Task: estimate the HSE06+SOC result for holes in LaMoO5 (P21/c) (remark: The holes are so heavy that they may hop rather than move in bands, which the calculation assumes).
Answer: Seebeck coefficient S at T = 600 K and doping concentration 1e+18 cm⁻³ 782 μV/K, Seebeck coefficient S at T = 600 K and doping concentration 1e+19 cm⁻³ 584 μV/K, Seebeck coefficient S at T = 600 K and doping concentration 1e+20 cm⁻³ 384 μV/K and Seebeck coefficient S at T = 600 K and doping concentration 1e+21 cm⁻³ 176 μV/K

Task: estimate the r2SCAN+SOC result for BeSnSb2 (I-42d) (remark: The undoped crystal's own electrons and holes change the coefficient by 10 μV/K or more up to 10¹⁹ per cm³ at 300 K, up to 10¹⁹ at 600 K and up to 10²⁰ at 900 K, and the second set's often at heavier doping and lower temperature too. Those values hang on the gap, and on giving electrons and holes the same relaxation time. r2SCAN usually makes a gap too narrow. HSE06 gives these bands a gap of 0.37 eV).
Answer: Seebeck coefficient Sa of the undoped material at 300 K -47 μV/K, Seebeck coefficient Sa of the undoped material at 600 K -37 μV/K, Seebeck coefficient Sa of the undoped material at 900 K -33 μV/K, Seebeck tensor component Scc at 300 K without doping 145 μV/K, Seebeck tensor component Scc at 600 K without doping 159 μV/K and Seebeck tensor component Scc at 900 K without doping 154 μV/K

Q: What does r²SCAN give for silver aluminum sulfide (Pna21)?
A: The formation enthalpy is -0.91 eV/atom.

Task: estimate the r²SCAN result for Zr 3d in zirconium tritelluride (P21/m) (reference: zirconium, in space group 194).
Answer: binding energy with respect to EF 179.76 eV, BE shift 0.96 eV, initial-state contribution to the binding energy shift 0.79 eV and BE shift due to core-hole screening 0.17 eV

Q: What does r²SCAN give for Ru2SrAs2 (I4/mmm)?
A: The electrical resistivity along the a axis at 300 K is 37 μΩ cm and the ρ (I ∥ c) at 300 K is 33 μΩ cm.

Q: What does HSE06+SOC give for free carriers (electrons) in TiCu2Ag2S4 (I-42m)?
A: The Seebeck coefficient S at T = 300 K and doping concentration 1e+18 cm⁻³ is -618 μV/K, the Seebeck coefficient S at T = 300 K and doping concentration 1e+19 cm⁻³ is -420 μV/K, the Seebeck coefficient S at T = 300 K and doping concentration 1e+20 cm⁻³ is -229 μV/K and the Seebeck coefficient S at T = 300 K and doping concentration 1e+21 cm⁻³ is -84 μV/K.

Q: What does r²SCAN give for YLa2O3 (P-3m1)?
A: The (1/ρ)(dρ/dT) at 300 K is 0.37 % per K, the electrical resistivity at 77 K is 7.5 μΩ cm, the resistivity of a 8 nm nanowire along the most favorable of the three axes at 300 K is 63 μΩ cm, the current-weighted carrier mean free path ℓ (300 K) is 2.8 nm, the τ_Drude (300 K) is 4.5 fs and the Wiedemann–Franz estimate of κe at T = 300 K is 15 W/(m·K).

Task: estimate the r2SCAN+SOC result for TiGeTe4 (Cmc21) (remark: The undoped crystal's own electrons and holes change the coefficient by 10 μV/K or more up to 10¹⁸ per cm³ at 300 K, up to 10¹⁹ at 600 K and up to 10²⁰ at 900 K, and the second set's often at heavier doping and lower temperature too. Those values hang on the gap, and on giving electrons and holes the same relaxation time. r2SCAN usually makes a gap too narrow. HSE06 gives these bands a gap of 0.61 eV).
Answer: conductivity-to-relaxation-time ratio (undoped, c direction, 300 K) 0.014 ×10¹⁸ per Ω m s, conductivity-to-relaxation-time ratio (undoped, c direction, 600 K) 0.36 ×10¹⁸ per Ω m s and conductivity-to-relaxation-time ratio (undoped, c direction, 900 K) 1.2 ×10¹⁸ per Ω m s

Q: What does r²SCAN give for CoCuCa2N2 (Pmmm) (300 K)?
A: The 50% thermal conductivity accumulation frequency is 130 cm⁻¹ and the 90% thermal conductivity accumulation frequency is 299 cm⁻¹.

Task: estimate the r2SCAN+SOC result for positive charge carriers (holes) in beryllium diphosphide (P41212).
Answer: Seebeck coefficient S at T = 300 K and doping concentration 1e+18 cm⁻³ 531 μV/K, Seebeck coefficient S at T = 300 K and doping concentration 1e+19 cm⁻³ 334 μV/K, Seebeck coefficient S at T = 300 K and doping concentration 1e+20 cm⁻³ 150 μV/K and Seebeck coefficient S at T = 300 K and doping concentration 1e+21 cm⁻³ 47 μV/K

Task: estimate the r²SCAN result for Al2Ta3C (P4132) (300 K).
Answer: cubic-to-harmonic force ratio in percent at classical thermal displacements 11, four-phonon share of heat-carrying phonon scattering in per cent 2 and percentage of lattice thermal conductivity from wave-like tunnelling 1

Q: What does r2SCAN+U give for bismuth nickelate (R3) (600 K)?
A: The κL,a is 2.8 W/(m·K), the κ_lat (b axis) is 2.8 W/(m·K) and the lattice thermal conductivity along the c axis is 2.5 W/(m·K).